{"formula": "Ca2Cu3Ga", "sg": "P6_3/mmc, No. 194", "xc": "PET-MAD-S 1.6 (machine-learned potential)", "remark": "without LO-TO splitting", "highest Γ-point phonon frequency [cm-1]": 221}
{"formula": "Mg3IrGa3Ge2", "sg": "P-62m, No. 189", "xc": "MACE-MPA-0 (machine-learned potential)", "remark": "without LO-TO splitting", "highest Γ-point phonon frequency [cm-1]": 195}
{"formula": "La2PdAs", "sg": "Cmcm, No. 63", "xc": "MACE-MPA-0 (machine-learned potential)", "remark": "without LO-TO splitting", "highest Γ-point phonon frequency [cm-1]": 149}
{"formula": "Zr5TiZn6", "sg": "Cmmm, No. 65", "xc": "SevenNet-0 (machine-learned potential)", "remark": "doubtful: it relaxed to a cell whose proportions differ from the given one's by over 8%; without LO-TO splitting", "highest Γ-point phonon frequency [cm-1]": 182}
{"formula": "YPd2Zn4", "sg": "P42/mnm", "xc": "PET-OMat-S (machine-learned potential)", "remark": "without LO-TO splitting", "highest Γ-point phonon frequency [cm-1]": 211}
{"formula": "Mn3Sb2", "sg": "R-3m, No. 166", "xc": "SevenNet-l3i5 (machine-learned potential)", "remark": "without LO-TO splitting", "highest Γ-point phonon frequency [cm-1]": 344}
{"formula": "La3Rh2AgIn3", "sg": "P-62m, No. 189", "xc": "PBEsol", "remark": "without LO-TO splitting", "highest Γ-point phonon frequency [cm-1]": 166}
{"formula": "WMoGe2", "sg": "P-6m2", "xc": "PBEsol", "remark": "without LO-TO splitting", "highest Γ-point phonon frequency [cm-1]": 301}
{"formula": "K2PbSSe", "sg": "P2_1/m, No. 11", "xc": "PBEsol", "remark": "without LO-TO splitting", "highest Γ-point phonon frequency [cm-1]": 287}
{"formula": "BaCaHgBi2", "sg": "Cmc2_1, No. 36", "xc": "r2SCAN", "remark": "without LO-TO splitting", "highest Γ-point phonon frequency [cm-1]": 200}
{"formula": "BaMg2P2O8", "sg": "P-3, No. 147", "xc": "PBEsol", "remark": "without LO-TO splitting", "highest Γ-point phonon frequency [cm-1]": 1164}
{"formula": "Ca3Ir2Ge4", "sg": "C2/m, No. 12", "xc": "SevenNet-l3i5 (machine-learned potential)", "remark": "without LO-TO splitting", "highest Γ-point phonon frequency [cm-1]": 238}
{"formula": "TaNbMoP3", "sg": "Amm2", "xc": "PBEsol", "remark": "without LO-TO splitting", "highest Γ-point phonon frequency [cm-1]": 417}
{"formula": "FeCo4Ni8", "sg": "C2/m, No. 12", "xc": "PBEsol", "remark": "without LO-TO splitting", "highest Γ-point phonon frequency [cm-1]": 289}
{"formula": "ordered Ta0.8Nb0.2", "sg": "I4/m, No. 87", "xc": "PBEsol", "remark": "without LO-TO splitting", "highest Γ-point phonon frequency [cm-1]": 182}
{"formula": "Y4AlSe2", "sg": "Cmcm, No. 63", "xc": "MACE-MPA-0 (machine-learned potential)", "remark": "without LO-TO splitting", "highest Γ-point phonon frequency [cm-1]": 244}
{"formula": "Ga3Al2PAs4", "sg": "Cm", "xc": "PET-MAD-S 1.6 (machine-learned potential)", "remark": "without LO-TO splitting", "highest Γ-point phonon frequency [cm-1]": 413}
{"formula": "Ba6Pd2Zn", "sg": "P-31m, No. 162", "xc": "PBEsol", "remark": "without LO-TO splitting", "highest Γ-point phonon frequency [cm-1]": 105}
{"formula": "ZnCN2", "sg": "R-3m", "xc": "PET-MAD-S 1.6+D3(BJ) (machine-learned potential)", "remark": "without LO-TO splitting", "highest Γ-point phonon frequency [cm-1]": 2021}
{"formula": "AgInSTe", "sg": "Cc", "xc": "PET-OMat-S+D3(BJ) (machine-learned potential)", "remark": "without LO-TO splitting", "highest Γ-point phonon frequency [cm-1]": 292}
{"formula": "TaNbMnB4", "sg": "Imm2", "xc": "PBEsol", "remark": "without LO-TO splitting", "highest Γ-point phonon frequency [cm-1]": 801}
{"formula": "Y4PdCu2Zn", "sg": "R-3m, No. 166", "xc": "PBEsol", "remark": "without LO-TO splitting", "highest Γ-point phonon frequency [cm-1]": 167}
{"formula": "VMo2CrN4", "sg": "P-6m2, No. 187", "xc": "MACE-MPA-0 (machine-learned potential)", "remark": "without LO-TO splitting", "highest Γ-point phonon frequency [cm-1]": 562}
{"formula": "MgInSnBi", "sg": "P4mm, No. 99", "xc": "PET-MAD-S 1.6 (machine-learned potential)", "remark": "without LO-TO splitting", "highest Γ-point phonon frequency [cm-1]": 183}